DFT results

- gas-phase dissociation PH2(SiMe3) → PH(SiMe3) + H: ωB97M-V//ωB97X-D3(BJ) (remark: not checked against measurements) bond dissociation energy (BDE) at 0 K 3.50 eV
- bond scission in a free Ir(NH2) molecule yielding Ir and NH2: r2SCAN-D4//ωB97X-D3(BJ) (remark: not checked against measurements) bond dissociation energy (BDE) at 0 K 3.20 eV
- the gas-phase dissociation C2F5CH2OH → CF3CF2CH2O + H, parent molecule: 2,2,3,3,3-pentafluoro-1-propanol: B2GP-PLYP-D3(BJ)//ωB97X-D3(BJ) (remark: not checked against measurements) bond dissociation energy (BDE) at 0 K 4.45 eV
- FeI2(CO)2 → FeI2(CO) + CO (gas phase): B2GP-PLYP-D3(BJ)//ωB97X-D3(BJ) (remark: not checked against measurements; a ground state's spin is unsure) bond dissociation energy (BDE) at 0 K 0.60 eV
- gas-phase dissociation NbEtCl4 → NbCl4 + C2H5: PBE0-D3(BJ)//ωB97X-D3(BJ) (remark: not checked against measurements) bond dissociation energy (BDE) at 0 K 1.50 eV
- gas-phase dissociation (CF3)2C=CH2 → CF3CCH2 + CF3, parent molecule: hexafluoroisobutene: CCSD(T)//ωB97X-D3(BJ) (remark: not checked against measurements) bond dissociation energy (BDE) at 0 K 4.57 eV
- gas-phase SOBr2 fragmenting into SOBr and atomic bromine: ωB97M-V//ωB97X-D3(BJ) (remark: not checked against measurements) bond dissociation energy (BDE) at 0 K 1.51 eV
- ScCl2(SH) → ScCl2 + SH (gas phase): PBE0-D3(BJ)//ωB97X-D3(BJ) (remark: not checked against measurements) bond dissociation energy (BDE) at 0 K 4.00 eV
- Fe(CO)2(NO) → Fe(CO)2 + NO (gas phase): r2SCAN-D4//ωB97X-D3(BJ) (remark: not checked against measurements; the double hybrid and the other functionals disagree) bond dissociation energy (BDE) at 0 K 3.00 eV
- gas-phase dissociation MeSH → CH2SH + H, parent molecule: methanethiol: PBE0-D3(BJ)//ωB97X-D3(BJ) (remark: not checked against measurements) bond dissociation energy (BDE) at 0 K 3.87 eV
- gas-phase RuOF3 fragmenting into RuF3 and atomic oxygen: B2GP-PLYP-D3(BJ)//ωB97X-D3(BJ) (remark: not checked against measurements) bond dissociation energy (BDE) at 0 K 4.26 eV
- gas-phase dissociation Al(EtCp)Me2 → AlMe2 + EtCp: PBE0-D3(BJ)//ωB97X-D3(BJ) (remark: not checked against measurements) bond dissociation energy (BDE) at 0 K 3.27 eV